Computed values

Calculations on orthorhombic Li2FeSiO4 in Pmn21 with r²SCAN+U yield a shear modulus of 48 GPa and a Young's modulus of 124 GPa.
Calculations on orthorhombic HgCrO4 in Cmcm with r²SCAN yield a shear modulus of 7 GPa and a Young's modulus of 21 GPa.
Calculations on tetragonal Li2CaHfF8 in I-4 with r²SCAN yield a shear modulus of 33 GPa and a Young's modulus of 87 GPa.
With r²SCAN, we obtain for orthorhombic ErCoGe in Pnma a shear modulus of 70 GPa and a Young's modulus of 170 GPa.
With r²SCAN, we obtain for La2NiPt in Amm2 a shear modulus of 18 GPa and a Young's modulus of 51 GPa.
Calculations on Pt3In2 in P63/mmc with r²SCAN yield a shear modulus of 64 GPa and a Young's modulus of 167 GPa.
Calculations on B2 YIn in Pm-3m with r²SCAN+rVV10 yield a shear modulus of 25 GPa and a Young's modulus of 65 GPa.
With r²SCAN, we obtain for Sr2Au3Cd5 in Cmc21 a shear modulus of 16 GPa and a Young's modulus of 44 GPa.
Calculations on orthorhombic CaGe in Cmcm with r²SCAN yield a shear modulus of 38 GPa and a Young's modulus of 92 GPa.
With r²SCAN+rVV10, we obtain for trigonal SrMg2N2 in P-3m1 a shear modulus of 79 GPa and a Young's modulus of 189 GPa.
Calculations on Sb4S3 in R-3m with r²SCAN+D4 yield a shear modulus of 19 GPa and a Young's modulus of 47 GPa.
Calculations on Sc2InC MAX phase with PBEsol yield a shear modulus of 57 GPa and a Young's modulus of 141 GPa.
With r²SCAN, we obtain for orthorhombic Ta24W7Bi in Fmmm a shear modulus of 67 GPa and a Young's modulus of 183 GPa.
With r²SCAN+rVV10, we obtain for orthorhombic SrCaSn in Pnma a shear modulus of 22 GPa and a Young's modulus of 54 GPa.
With r²SCAN, we obtain for cubic AgCr2Te4 in Fd-3m a shear modulus of 13 GPa and a Young's modulus of 37 GPa.
Calculations on monoclinic K4Fe4(PO4)5 in Cc with r²SCAN+U yield a shear modulus of 29 GPa and a Young's modulus of 75 GPa.
Calculations on rhombohedral CaThN2 in R-3m with r²SCAN yield a shear modulus of 74 GPa and a Young's modulus of 186 GPa.
Calculations on BaFe12O19 in P63/mmc with r²SCAN+U yield a shear modulus of 81 GPa and a Young's modulus of 212 GPa. As measured, it has a Young's modulus of 180 GPa (ceramic, 296 K, sintered magnet).
Calculations on orthorhombic Ba3HgIn in Cmcm with r²SCAN+rVV10 yield a shear modulus of 11 GPa and a Young's modulus of 27 GPa.
Calculations on triclinic CdZn8Fe3(PO4)8 in P-1 with r²SCAN+U yield a shear modulus of 32 GPa and a Young's modulus of 87 GPa.
With r²SCAN+rVV10, we obtain for K2Sn2Se5 in C2/c a shear modulus of 13 GPa and a Young's modulus of 33 GPa.
With r²SCAN, we obtain for hexagonal Mo5Ge3C in P63/mcm a shear modulus of 99 GPa and a Young's modulus of 258 GPa.
With r²SCAN+rVV10, we obtain for LaAl5 in P6/mmm a shear modulus of 38 GPa and a Young's modulus of 98 GPa.
Calculations on BaLa2MgO5 in I4/mcm with r²SCAN+rVV10 yield a shear modulus of 64 GPa and a Young's modulus of 162 GPa.
Calculations on ZrTi5C6 in C2/m with r²SCAN yield a shear modulus of 182 GPa and a Young's modulus of 441 GPa.
With r²SCAN, we obtain for tetragonal Co11Ga24Al in I4/mmm a shear modulus of 62 GPa and a Young's modulus of 160 GPa.
Calculations on orthorhombic Sr3InAs3 in Cmce with r²SCAN yield a shear modulus of 19 GPa and a Young's modulus of 50 GPa.
Calculations on orthorhombic PbO in Pmn21 with r²SCAN+rVV10 yield a shear modulus of 12 GPa and a Young's modulus of 32 GPa.
With r²SCAN, we obtain for tetragonal Fe3Co5 in P4/mmm a shear modulus of 116 GPa and a Young's modulus of 292 GPa.
Calculations on monoclinic AgCd2AlSe2S2 in Cm with r²SCAN+rVV10 yield a shear modulus of 15 GPa and a Young's modulus of 41 GPa.
With PBEsol, we obtain for orthorhombic HfZr4N6 in Cmcm a shear modulus of 111 GPa and a Young's modulus of 290 GPa.
With r²SCAN, we obtain for beta-HfB2O5 a shear modulus of 147 GPa and a Young's modulus of 367 GPa.